Computed values

rhombohedral YOF in R-3m, Ru on Y's site by HSE06 => closest ruthenium–oxygen distance, charge state 0 1.89 Å, displacement of Ru from the lattice site in charge state 0 0.85 Å, closest ruthenium–oxygen distance, charge state -1 1.95 Å, displacement of Ru from the lattice site in charge state -1 1.02 Å, closest ruthenium–oxygen distance, charge state -2 2.03 Å, displacement of Ru from the lattice site in charge state -2 1.11 Å
B-Ta2O5 in C2/c, Ru on Ta's site by HSE06 => closest ruthenium–oxygen distance, charge state -3 1.97 Å, displacement of Ru from the lattice site in charge state -3 0.27 Å
rutile TiO2, Ru at the Ti position (Ru_Ti) by r²SCAN => closest ruthenium–oxygen distance, charge state +1 1.94 Å, displacement of Ru from the lattice site in charge state +1 0.00 Å, closest ruthenium–oxygen distance, charge state 0 1.95 Å, displacement of Ru from the lattice site in charge state 0 0.00 Å, closest ruthenium–oxygen distance, charge state -1 2.00 Å, displacement of Ru from the lattice site in charge state -1 0.00 Å
B-Nb2O5 in C2/c, interstitial Ru by HSE06 => closest ruthenium–oxygen distance, charge state +6 1.77 Å, closest ruthenium–oxygen distance, charge state +5 1.88 Å, closest ruthenium–oxygen distance, charge state +4 1.89 Å, closest ruthenium–oxygen distance, charge state +3 1.97 Å, closest ruthenium–oxygen distance, charge state +2 2.04 Å, closest ruthenium–oxygen distance, charge state +1 2.03 Å
ceria (CeO2) in No. 225, interstitial Ru atom (Ru_i) by DD-RSH-CAM (remark: this charge state isn't settled) => closest ruthenium–oxygen distance, charge state +4 2.12 Å, closest ruthenium–oxygen distance, charge state +3 2.09 Å, closest ruthenium–oxygen distance, charge state +2 2.11 Å
cuprite Cu2O, interstitial Ru atom (Ru_i) by r²SCAN (remark: the guest may have taken a host atom's site; this charge state isn't settled) => closest ruthenium–oxygen distance, charge state +1 1.99 Å
tetragonal TiBaO3, Ru at the Ti position (Ru_Ti) by r²SCAN (remark: the perfect host is probably unstable at 0 K) => closest ruthenium–oxygen distance, charge state -2 2.08 Å, displacement of Ru from the lattice site in charge state -2 0.13 Å
HfO2 in Pca21, interstitial Ru by HSE06 => closest ruthenium–oxygen distance, charge state -2 2.00 Å
hexagonal GeO2, Ru at the Ge position (Ru_Ge) by r²SCAN (remark: this charge state isn't settled) => closest ruthenium–oxygen distance, charge state 0 1.84 Å, displacement of Ru from the lattice site in charge state 0 0.34 Å
hexagonal La2O3 in No. 164, Ru at the La position (Ru_La) by DD-RSH-CAM => closest ruthenium–oxygen distance, charge state -1 1.95 Å, displacement of Ru from the lattice site in charge state -1 1.08 Å, closest ruthenium–oxygen distance, charge state -2 2.04 Å, displacement of Ru from the lattice site in charge state -2 1.19 Å, closest ruthenium–oxygen distance, charge state -3 2.11 Å, displacement of Ru from the lattice site in charge state -3 1.29 Å
rutile SnO2 in No. 136, Ru at the Sn position (Ru_Sn) by DD-RSH-CAM => closest ruthenium–oxygen distance, charge state +2 1.88 Å, displacement of Ru from the lattice site in charge state +2 0.13 Å, closest ruthenium–oxygen distance, charge state +1 1.94 Å, displacement of Ru from the lattice site in charge state +1 0.00 Å, closest ruthenium–oxygen distance, charge state 0 1.99 Å, displacement of Ru from the lattice site in charge state 0 0.00 Å
YAG (Al5Y3O12), Ru at the Al position (Ru_Al), Wyckoff 16a site, 6-fold coordinated by O, mean neighbour distance 1.92 Å by DD-RSH-CAM => closest ruthenium–oxygen distance, charge state 0 2.03 Å, displacement of Ru from the lattice site in charge state 0 0.00 Å, closest ruthenium–oxygen distance, charge state -1 2.12 Å, displacement of Ru from the lattice site in charge state -1 0.00 Å